At the r2SCAN with a full core hole level, an O atom (neighbours Ga at 1.86 Å (which has 5 O), Ga at 1.86 Å (4 O), In at 2.26 Å (6 O), In at 2.53 Å (7 O)) in amorphous In-Ga oxide (In:Ga = 1:1) (defect-free, quenched sample 4, 1 eV broadening, energy scale calibrated to ZnO's measured peak) (remark: such values missed their lab check; a learned potential made the glass) shows a rising-edge energy at 0.25 Mb in the O K-edge absorption spectrum of 532.49 eV, a centroid energy of the O K-edge absorption spectrum between 528 and 548 eV of 538.73 eV, a photon energy of the 1st of 3 absorption maxima at the oxygen K edge of 534.5 eV, a photon energy of O K-edge absorption peak 2 of 3 of 536.0 eV and a hν at O K-edge XAS peak 3 of 3 of 541.5 eV.
At the LAK with a full core hole on r2SCAN geometries level, an O atom (of a hydroxyl; neighbours In at 2.17 Å (which has 5 O), Zn at 2.26 Å (6 O), In at 2.27 Å (5 O); H at 0.971 Å; 0.97 Å from the defect) at interstitial H (charge +1; as a hydroxyl; nearest metals In at 2.5 Å, In at 2.6 Å, Zn at 2.7 Å, In at 2.8 Å and Zn at 2.8 Å) in amorphous In-Ga-Zn oxide (In:Ga:Zn = 1:1:2) (1 eV broadening, energy scale calibrated to ZnO's measured peak) (remark: such values missed their lab check; a learned potential made the glass) shows a rising-edge energy at 0.25 Mb in the O K-edge absorption spectrum of 533.19 eV, a centroid energy of the O K-edge absorption spectrum between 528 and 548 eV of 539.02 eV, a photon energy of the 1st of 2 absorption maxima at the oxygen K edge of 534.9 eV and a photon energy of O K-edge absorption peak 2 of 2 of 538.3 eV.
According to r2SCAN with half a core hole, an O atom (neighbours Ga at 1.82 Å (which has 4 O), Ga at 1.96 Å (6 O), Zn at 1.97 Å (5 O)) in a-InGaZnO (In:Ga:Zn = 1:2:1) (melt-quench model no. 3, without defects, 1 eV smearing, energy calibration from the experimental ZnO peak position) (remark: such values missed their lab check; a learned potential made the glass) has a rising-edge energy at 0.25 Mb in the O K-edge absorption spectrum of 532.61 eV, a centroid energy of the O K-edge absorption spectrum between 528 and 548 eV of 539.07 eV, a photon energy of the 1st of 3 absorption maxima at the oxygen K edge of 535.4 eV, a photon energy of O K-edge absorption peak 2 of 3 of 538.0 eV and a hν at O K-edge XAS peak 3 of 3 of 542.9 eV.
According to LAK with a full core hole on r2SCAN geometries, an O atom (neighbours Ga at 1.92 Å (which has 5 O), Zn at 1.98 Å (5 O), Zn at 2.02 Å (4 O), In at 2.24 Å (6 O)) in InGaZnO₄ with an amorphous structure (lower-energy rearrangement of defect-free quenched sample 7, with a broadening of 1 eV, photon energies calibrated to the peak measured for ZnO) (remark: such values missed their lab check; a learned potential made the glass) has a rising-edge energy at 0.25 Mb in the O K-edge absorption spectrum of 532.08 eV, a centroid energy of the O K-edge absorption spectrum between 528 and 548 eV of 538.76 eV, a photon energy of the 1st of 3 absorption maxima at the oxygen K edge of 534.7 eV, a photon energy of O K-edge absorption peak 2 of 3 of 538.5 eV and a hν at O K-edge XAS peak 3 of 3 of 541.5 eV.
According to r2SCAN with half a core hole, an O atom (neighbours Ga at 1.84 Å (which has 4 O), Ga at 1.87 Å (4 O), In at 2.09 Å (5 O)) in a-InGaZnO (In:Ga:Zn = 1:3:6) (melt-quench model no. 2, without defects, 1 eV smearing, energy calibration from the experimental ZnO peak position) (remark: such values missed their lab check; a learned potential made the glass) has a rising-edge energy at 0.25 Mb in the O K-edge absorption spectrum of 532.71 eV, a centroid energy of the O K-edge absorption spectrum between 528 and 548 eV of 539.00 eV, a photon energy of the 1st of 3 absorption maxima at the oxygen K edge of 534.4 eV, a photon energy of O K-edge absorption peak 2 of 3 of 537.7 eV and a hν at O K-edge XAS peak 3 of 3 of 545.9 eV.
At the r2SCAN with half a core hole level, an O atom (neighbours Ga at 1.83 Å (which has 4 O), Ga at 2.02 Å (4 O), Zn at 2.12 Å (4 O), In at 2.14 Å (5 O); 1.69 Å from the defect) at an O vacancy (charge +2; the missing O was bonded to 1 In, 1 Ga and 2 Zn; nearest metals Ga at 1.9 Å, In at 2.4 Å, Zn at 2.4 Å, Zn at 2.9 Å and Zn at 3.0 Å) in amorphous In-Ga-Zn oxide (In:Ga:Zn = 3:1:2) (1 eV broadening, energy scale calibrated to ZnO's measured peak) (remark: such values missed their lab check; a learned potential made the glass; includes a lasting rearrangement of the glass) shows a rising-edge energy at 0.25 Mb in the O K-edge absorption spectrum of 532.66 eV, a centroid energy of the O K-edge absorption spectrum between 528 and 548 eV of 539.29 eV, a photon energy of the 1st of 3 absorption maxima at the oxygen K edge of 535.9 eV, a photon energy of O K-edge absorption peak 2 of 3 of 540.9 eV and a hν at O K-edge XAS peak 3 of 3 of 546.9 eV.
At the LAK with a full core hole on r2SCAN geometries level, an O atom (neighbours In at 2.11 Å (which has 6 O), In at 2.12 Å (4 O), Zn at 2.13 Å (4 O), In at 2.28 Å (3 O); 3.35 Å from the defect) at an O vacancy (charge 0; the missing O was bonded to 3 In; nearest metals In at 1.3 Å, In at 1.9 Å, In at 2.5 Å, In at 3.6 Å and In at 3.6 Å) in amorphous In-Ga-Zn oxide (In:Ga:Zn = 10:1:1) (1 eV broadening, energy scale calibrated to ZnO's measured peak) (remark: such values missed their lab check; a learned potential made the glass; includes a lasting rearrangement of the glass) shows a rising-edge energy at 0.25 Mb in the O K-edge absorption spectrum of 531.42 eV, a centroid energy of the O K-edge absorption spectrum between 528 and 548 eV of 538.07 eV, a photon energy of the 1st of 2 absorption maxima at the oxygen K edge of 533.1 eV and a photon energy of O K-edge absorption peak 2 of 2 of 538.2 eV.
According to r2SCAN with half a core hole, an O atom (neighbours Zn at 1.94 Å (which has 3 O), Zn at 2.03 Å (4 O), Zn at 2.04 Å (4 O), In at 2.10 Å (5 O); 1.7 Å from the defect) at an O vacancy (charge +2; the missing O was bonded to 1 In and 3 Zn; nearest metals Zn at 2.0 Å, Zn at 2.2 Å, Zn at 2.5 Å, In at 2.6 Å and Zn at 3.4 Å) in non-crystalline In-Zn oxide of metal composition In:Zn = 1:1 (spectral broadening 1 eV, measured ZnO peak used as the energy calibration standard) (remark: such values missed their lab check; a learned potential made the glass) has a rising-edge energy at 0.25 Mb in the O K-edge absorption spectrum of 531.89 eV, a centroid energy of the O K-edge absorption spectrum between 528 and 548 eV of 538.68 eV, a photon energy of the 1st of 3 absorption maxima at the oxygen K edge of 534.4 eV, a photon energy of O K-edge absorption peak 2 of 3 of 536.0 eV and a hν at O K-edge XAS peak 3 of 3 of 538.8 eV.
According to r2SCAN with a full core hole, an O atom (neighbours Ga at 1.83 Å (which has 4 O), Zn at 2.05 Å (4 O), Zn at 2.08 Å (5 O), In at 2.25 Å (6 O)) in amorphous In-Ga-Zn oxide (In:Ga:Zn = 5:1:6) (defect-free, quenched sample 2, 1 eV broadening, energy scale calibrated to ZnO's measured peak) (remark: such values missed their lab check; a learned potential made the glass) has a rising-edge energy at 0.25 Mb in the O K-edge absorption spectrum of 532.41 eV, a centroid energy of the O K-edge absorption spectrum between 528 and 548 eV of 538.41 eV, a photon energy of the 1st of 2 absorption maxima at the oxygen K edge of 534.5 eV and a photon energy of O K-edge absorption peak 2 of 2 of 537.4 eV.
At the LAK with a full core hole on r2SCAN geometries level, an O atom (neighbours Zn at 1.95 Å (which has 4 O), Zn at 2.01 Å (4 O), In at 2.04 Å (4 O), Zn at 2.34 Å (5 O); 3.06 Å from the defect) at an O vacancy (charge 0; the missing O was bonded to 3 In and 1 Zn; nearest metals Zn at 1.7 Å, In at 2.1 Å, In at 2.1 Å, In at 2.6 Å and In at 3.5 Å) in a-InGaZnO (In:Ga:Zn = 2:1:1) (spectral broadening 1 eV, measured ZnO peak used as the energy calibration standard) (remark: such values missed their lab check; a learned potential made the glass) shows a rising-edge energy at 0.25 Mb in the O K-edge absorption spectrum of 531.08 eV, a centroid energy of the O K-edge absorption spectrum between 528 and 548 eV of 538.26 eV, a photon energy of the 1st of 2 absorption maxima at the oxygen K edge of 534.6 eV and a photon energy of O K-edge absorption peak 2 of 2 of 540.2 eV.
According to r2SCAN with a full core hole, an O atom (neighbours Ga at 1.87 Å (which has 5 O), Ga at 1.96 Å (5 O), Ga at 1.97 Å (5 O)) in amorphous Ga2O3 (defect-free, quenched sample 2, 1 eV broadening, energy scale calibrated to ZnO's measured peak) (remark: such values missed their lab check; a learned potential made the glass) has a rising-edge energy at 0.25 Mb in the O K-edge absorption spectrum of 532.48 eV, a centroid energy of the O K-edge absorption spectrum between 528 and 548 eV of 538.98 eV, a photon energy of the 1st of 4 absorption maxima at the oxygen K edge of 534.0 eV, a photon energy of O K-edge absorption peak 2 of 4 of 538.1 eV, a hν at O K-edge XAS peak 3 of 4 of 540.4 eV and an oxygen K-edge absorption peak energy (4th of 4 peaks) of 545.5 eV.
According to LAK with a full core hole on r2SCAN geometries, an O atom (neighbours Ga at 1.84 Å (which has 4 O), Zn at 1.92 Å (5 O), Zn at 1.95 Å (4 O)) in a-InGaZnO (In:Ga:Zn = 1:1:4) (melt-quench model no. 3, without defects, 1 eV smearing, energy calibration from the experimental ZnO peak position) (remark: such values missed their lab check; a learned potential made the glass) has a rising-edge energy at 0.25 Mb in the O K-edge absorption spectrum of 531.86 eV, a centroid energy of the O K-edge absorption spectrum between 528 and 548 eV of 538.74 eV, a photon energy of the 1st of 3 absorption maxima at the oxygen K edge of 534.5 eV, a photon energy of O K-edge absorption peak 2 of 3 of 537.4 eV and a hν at O K-edge XAS peak 3 of 3 of 545.2 eV.
According to LAK with a full core hole on r2SCAN geometries, an O atom (neighbours Zn at 1.99 Å (which has 4 O), In at 2.07 Å (5 O), In at 2.09 Å (5 O)) in a-InGaZnO (In:Ga:Zn = 3:1:1) (melt-quench model no. 2, without defects, 1 eV smearing, energy calibration from the experimental ZnO peak position) (remark: such values missed their lab check; a learned potential made the glass) has a rising-edge energy at 0.25 Mb in the O K-edge absorption spectrum of 530.85 eV, a centroid energy of the O K-edge absorption spectrum between 528 and 548 eV of 538.50 eV, a photon energy of the 1st of 4 absorption maxima at the oxygen K edge of 533.1 eV, a photon energy of O K-edge absorption peak 2 of 4 of 537.4 eV, a hν at O K-edge XAS peak 3 of 4 of 539.0 eV and an oxygen K-edge absorption peak energy (4th of 4 peaks) of 543.5 eV.
At the r2SCAN with a full core hole level, an O atom (neighbours Zn at 1.92 Å (which has 4 O), Zn at 2.01 Å (5 O), In at 2.06 Å (4 O), Zn at 2.07 Å (5 O)) in a-InGaZnO (In:Ga:Zn = 2:1:2) (melt-quench model no. 1, without defects, 1 eV smearing, energy calibration from the experimental ZnO peak position) (remark: such values missed their lab check; a learned potential made the glass) shows a rising-edge energy at 0.25 Mb in the O K-edge absorption spectrum of 531.87 eV, a centroid energy of the O K-edge absorption spectrum between 528 and 548 eV of 538.62 eV, a photon energy of the 1st of 4 absorption maxima at the oxygen K edge of 535.7 eV, a photon energy of O K-edge absorption peak 2 of 4 of 537.2 eV, a hν at O K-edge XAS peak 3 of 4 of 544.0 eV and an oxygen K-edge absorption peak energy (4th of 4 peaks) of 546.8 eV.
At the r2SCAN with half a core hole level, an O atom (of a hydroxyl; neighbours Zn at 2.05 Å (which has 4 O), In at 2.16 Å (6 O), In at 2.16 Å (6 O); H at 1.015 Å; 1.01 Å from the defect) at interstitial H (charge +1; as a hydroxyl; nearest metals Zn at 2.2 Å, Zn at 2.3 Å, In at 2.7 Å, In at 2.7 Å and In at 2.8 Å) in a-InGaZnO (In:Ga:Zn = 4:1:1) (spectral broadening 1 eV, measured ZnO peak used as the energy calibration standard) (remark: such values missed their lab check; a learned potential made the glass; includes a lasting rearrangement of the glass) shows a rising-edge energy at 0.25 Mb in the O K-edge absorption spectrum of 533.09 eV, a centroid energy of the O K-edge absorption spectrum between 528 and 548 eV of 540.39 eV, a photon energy of the 1st of 3 absorption maxima at the oxygen K edge of 534.5 eV, a photon energy of O K-edge absorption peak 2 of 3 of 538.2 eV and a hν at O K-edge XAS peak 3 of 3 of 541.1 eV.
According to r2SCAN with a full core hole, an O atom (neighbours Zn at 1.88 Å (which has 4 O), Zn at 2.07 Å (5 O), Zn at 2.14 Å (4 O), In at 2.22 Å (5 O)) in non-crystalline In-Zn oxide of metal composition In:Zn = 1:3 (melt-quench model no. 1, without defects, 1 eV smearing, energy calibration from the experimental ZnO peak position) (remark: such values missed their lab check; a learned potential made the glass) has a rising-edge energy at 0.25 Mb in the O K-edge absorption spectrum of 531.30 eV, a centroid energy of the O K-edge absorption spectrum between 528 and 548 eV of 538.39 eV, a photon energy of the 1st of 2 absorption maxima at the oxygen K edge of 533.5 eV and a photon energy of O K-edge absorption peak 2 of 2 of 541.0 eV.
According to r2SCAN with a full core hole, an O atom (neighbours In at 2.13 Å (which has 7 O), In at 2.14 Å (5 O), In at 2.16 Å (6 O), In at 2.32 Å (6 O)) in non-crystalline In-Ga oxide of metal composition In:Ga = 3:1 (melt-quench model no. 1, without defects, 1 eV smearing, energy calibration from the experimental ZnO peak position) (remark: such values missed their lab check; a learned potential made the glass) has a rising-edge energy at 0.25 Mb in the O K-edge absorption spectrum of 531.77 eV, a centroid energy of the O K-edge absorption spectrum between 528 and 548 eV of 538.28 eV, a photon energy of the 1st of 2 absorption maxima at the oxygen K edge of 533.5 eV and a photon energy of O K-edge absorption peak 2 of 2 of 537.7 eV.
At the r2SCAN with a full core hole level, an O atom (of a hydroxyl; neighbours In at 2.18 Å (which has 6 O), In at 2.18 Å (5 O), In at 2.57 Å (6 O); H at 0.970 Å; 0.97 Å from the defect) at interstitial H (charge +1; as a hydroxyl; nearest metals In at 2.6 Å, In at 2.6 Å, In at 2.8 Å, In at 2.8 Å and In at 3.5 Å) in amorphous In2O3 (1 eV broadening, energy scale calibrated to ZnO's measured peak) (remark: such values missed their lab check; a learned potential made the glass) shows a rising-edge energy at 0.25 Mb in the O K-edge absorption spectrum of 533.47 eV, a centroid energy of the O K-edge absorption spectrum between 528 and 548 eV of 538.81 eV, a photon energy of the 1st of 2 absorption maxima at the oxygen K edge of 536.2 eV and a photon energy of O K-edge absorption peak 2 of 2 of 540.3 eV.
According to LAK with a full core hole on r2SCAN geometries, an O atom (of a hydroxyl; neighbours Zn at 2.02 Å (which has 4 O), Ga at 2.14 Å (6 O), In at 2.28 Å (5 O); H at 0.972 Å; 0.97 Å from the defect) at interstitial H (charge +1; as a hydroxyl; nearest metals Zn at 2.4 Å, Zn at 2.5 Å, Ga at 2.6 Å, Zn at 2.7 Å and In at 2.7 Å) in a-InGaZnO (In:Ga:Zn = 1:3:2) (spectral broadening 1 eV, measured ZnO peak used as the energy calibration standard) (remark: such values missed their lab check; a learned potential made the glass) has a rising-edge energy at 0.25 Mb in the O K-edge absorption spectrum of 533.12 eV, a centroid energy of the O K-edge absorption spectrum between 528 and 548 eV of 539.34 eV, a photon energy of the 1st of 3 absorption maxima at the oxygen K edge of 537.0 eV, a photon energy of O K-edge absorption peak 2 of 3 of 540.1 eV and a hν at O K-edge XAS peak 3 of 3 of 544.0 eV.
At the r2SCAN with half a core hole level, an O atom (neighbours Zn at 1.93 Å (which has 4 O), Zn at 2.02 Å (4 O), In at 2.06 Å (5 O)) in a-InGaZnO (In:Ga:Zn = 4:2:3) (melt-quench model no. 1, without defects, 1 eV smearing, energy calibration from the experimental ZnO peak position) (remark: such values missed their lab check; a learned potential made the glass) shows a rising-edge energy at 0.25 Mb in the O K-edge absorption spectrum of 530.92 eV, a centroid energy of the O K-edge absorption spectrum between 528 and 548 eV of 538.53 eV, a photon energy of the 1st of 3 absorption maxima at the oxygen K edge of 534.3 eV, a photon energy of O K-edge absorption peak 2 of 3 of 541.2 eV and a hν at O K-edge XAS peak 3 of 3 of 546.1 eV.